DFT results

Al3GaAs2SbP in Pm, monoclinic
functional: PET-OMAD-S+D3(BJ) (machine-learned potential)
ΔE_f: -0.27 eV/atom

RhHfSi in Pnma, orthorhombic
functional: r²SCAN+SOC
ΔE_f: -1.12 eV/atom

Bi2BaO6 in P-31m, trigonal
functional: mBEEF
remark: doubtful: it includes the strain energy of another functional's geometry
ΔE_f: -1.58 eV/atom

Hg2Zn2Cd2S3Se3 in Cm, monoclinic
functional: DFT-LDA
ΔE_f: -0.50 eV/atom

BaSr3N2FBr in P2/m
functional: GGA-PBEsol
ΔE_f: -1.65 eV/atom

Al2Cu2PtRu3 in Fmmm, orthorhombic
functional: GGA-PBEsol
ΔE_f: -0.24 eV/atom

Zn4Hg2S2TeSe3 in Cm, monoclinic
functional: GGA-PBEsol
ΔE_f: -0.46 eV/atom

In2CoZr4Hf2 in Amm2, orthorhombic
functional: PET-OMat-S (machine-learned potential)
ΔE_f: -0.24 eV/atom

Sn3Cu10 in P6_3/m, hexagonal
functional: HSE
remark: doubtful: it includes the strain energy of another functional's geometry
ΔE_f: -0.05 eV/atom

CuRh4Sc3 in R-3m, rhombohedral
functional: rev-vdW-DF2
remark: doubtful: it includes the strain energy of another functional's geometry
ΔE_f: -0.84 eV/atom

CaZnIn2N2 in Imma
functional: AM05
remark: doubtful: it includes the strain energy of another functional's geometry
ΔE_f: -0.15 eV/atom

Sr3BaSe3Te in Pmmm, orthorhombic
functional: r²SCAN
ΔE_f: -2.27 eV/atom

InMgPd8Pt2Ge2 in I4/mmm, tetragonal
functional: DFT-LDA
remark: doubtful: it includes the strain energy of another functional's geometry
ΔE_f: -0.44 eV/atom

MgZrN2 in Pnma
functional: r²SCAN+D3(BJ)-ATM
ΔE_f: -1.61 eV/atom

Ga2V2O7 in C2/m
functional: GGA-PBEsol
ΔE_f: -2.14 eV/atom

Mg2GaGe in P21/m
functional: SOGGA
remark: doubtful: it includes the strain energy of another functional's geometry
ΔE_f: -0.17 eV/atom

In2Ce2La in Imm2, orthorhombic
functional: GGA-PBEsol
ΔE_f: -0.28 eV/atom

PdFe4Hf5 in P4/mmm, tetragonal
functional: GGA-PBEsol
ΔE_f: -0.40 eV/atom

AlTa in P6_3/mmc, hexagonal
functional: TM
remark: doubtful: it includes the strain energy of another functional's geometry
ΔE_f: -0.19 eV/atom
experimental value: AlTa (phase not stated): formation enthalpy = -19.2 kcal/mol (298 K)

Bi3In2Ca2 in C2/m, monoclinic
functional: optB88-vdW
remark: doubtful: it includes the strain energy of another functional's geometry
ΔE_f: -0.43 eV/atom

Ta2ZnBr6 in C2/m
functional: rev-vdW-DF2
ΔE_f: -0.88 eV/atom

Mn2ZnGa in Fm-3m
functional: r²SCAN+rVV10
ΔE_f: -0.19 eV/atom

Mo4V in R-3m, rhombohedral
functional: SevenNet-0 (machine-learned potential)
ΔE_f: -0.07 eV/atom

YInO3 in P63cm
functional: optB88-vdW
remark: doubtful: it includes the strain energy of another functional's geometry
ΔE_f: -2.87 eV/atom

La2RbCsO4 in P-6m2, hexagonal
functional: DFT-LDA
remark: doubtful: it includes the strain energy of another functional's geometry
ΔE_f: -2.79 eV/atom

Sn2K3RbI12 in P1, triclinic
functional: PBEsol+D3(BJ)
ΔE_f: -1.44 eV/atom

TiCu2Te3 in P2_1/m, monoclinic, two-dimensional structure, 1-layer slab
functional: HSE06+D3(BJ)
remark: doubtful: it includes the strain energy of another functional's geometry
ΔE_f: -0.29 eV/atom

PtIrMg4Si2 in P-6m2, hexagonal
functional: r²SCAN
ΔE_f: -0.68 eV/atom

TlV3Nb2 in Amm2, orthorhombic
functional: HSE
ΔE_f: 0.12 eV/atom

SnZrHfS6 in R3, rhombohedral
functional: optB88-vdW
remark: doubtful: it includes the strain energy of another functional's geometry
ΔE_f: -1.28 eV/atom

Ti2Bi in I4/mmm
functional: r²SCAN+SOC
ΔE_f: -0.17 eV/atom

GaZn3Y2La2 in R3m, rhombohedral
functional: DFT-LDA
remark: doubtful: it includes the strain energy of another functional's geometry
ΔE_f: -0.36 eV/atom